According to r²SCAN, Co2TaAl in P4/mmm has an absorption cross section per unit volume of a small sphere in water from 400 to 700 nm of 9.1 μm²/μm³ and an absorption cross section per unit volume of a small sphere in water from 700 to 1350 nm of 6.1 μm²/μm³. According to r²SCAN, Ba2PdO4 in I4/mmm has an absorption cross section per unit volume of a small sphere in water from 400 to 700 nm of 17 μm²/μm³ and an absorption cross section per unit volume of a small sphere in water from 700 to 1350 nm of 16 μm²/μm³. At the r²SCAN level, Nb4AlGeC2 in P-6m2 shows an absorption cross section per unit volume of a small sphere in water from 400 to 700 nm of 12 μm²/μm³ and an absorption cross section per unit volume of a small sphere in water from 700 to 1350 nm of 5.3 μm²/μm³. At the r²SCAN level, BaMg2In3 in Cmcm shows an absorption cross section per unit volume of a small sphere in water from 400 to 700 nm of 13 μm²/μm³ and an absorption cross section per unit volume of a small sphere in water from 700 to 1350 nm of 4.0 μm²/μm³. At the r²SCAN level, Y2MgAl2 in Cmmm shows an absorption cross section per unit volume of a small sphere in water from 400 to 700 nm of 19 μm²/μm³ and an absorption cross section per unit volume of a small sphere in water from 700 to 1350 nm of 4.7 μm²/μm³. At the r²SCAN level, Mn2Ge in I4/mmm shows an absorption cross section per unit volume of a small sphere in water from 400 to 700 nm of 16 μm²/μm³ and an absorption cross section per unit volume of a small sphere in water from 700 to 1350 nm of 4.8 μm²/μm³. At the r²SCAN level, quaternary Heusler MnCoNiGa shows an absorption cross section per unit volume of a small sphere in water from 400 to 700 nm of 14 μm²/μm³ and an absorption cross section per unit volume of a small sphere in water from 700 to 1350 nm of 8.4 μm²/μm³. At the r²SCAN level, Y2TiAlN in P4/mmm shows an absorption cross section per unit volume of a small sphere in water from 400 to 700 nm of 15 μm²/μm³ and an absorption cross section per unit volume of a small sphere in water from 700 to 1350 nm of 4.4 μm²/μm³. According to r2SCAN+rVV10, SrGaBi in Pnma has an absorption cross section per unit volume of a small sphere in water from 400 to 700 nm of 13 μm²/μm³ and an absorption cross section per unit volume of a small sphere in water from 700 to 1350 nm of 5.0 μm²/μm³. According to r²SCAN, MoMnCo2 in P4/mmm has an absorption cross section per unit volume of a small sphere in water from 400 to 700 nm of 8.5 μm²/μm³ and an absorption cross section per unit volume of a small sphere in water from 700 to 1350 nm of 4.7 μm²/μm³. At the r²SCAN level, Hf2SiP3 in P-4m2 shows an absorption cross section per unit volume of a small sphere in water from 400 to 700 nm of 10 μm²/μm³ and an absorption cross section per unit volume of a small sphere in water from 700 to 1350 nm of 5.7 μm²/μm³. According to r²SCAN, Ag2AuGe in F-43m has an absorption cross section per unit volume of a small sphere in water from 400 to 700 nm of 13 μm²/μm³ and an absorption cross section per unit volume of a small sphere in water from 700 to 1350 nm of 3.3 μm²/μm³. At the r²SCAN level, Ti2CBi in R-3m shows an absorption cross section per unit volume of a small sphere in water from 400 to 700 nm of 16 μm²/μm³ and an absorption cross section per unit volume of a small sphere in water from 700 to 1350 nm of 5.5 μm²/μm³. According to r2SCAN+rVV10, Y8CAs3Te3 in R-3m has an absorption cross section per unit volume of a small sphere in water from 400 to 700 nm of 12 μm²/μm³ and an absorption cross section per unit volume of a small sphere in water from 700 to 1350 nm of 13 μm²/μm³. At the r²SCAN level, MoAlSi in Fdd2 shows an absorption cross section per unit volume of a small sphere in water from 400 to 700 nm of 9.4 μm²/μm³ and an absorption cross section per unit volume of a small sphere in water from 700 to 1350 nm of 2.2 μm²/μm³. According to r²SCAN, Sr2PdAgAl4 in Amm2 has an absorption cross section per unit volume of a small sphere in water from 400 to 700 nm of 22 μm²/μm³ and an absorption cross section per unit volume of a small sphere in water from 700 to 1350 nm of 7.5 μm²/μm³.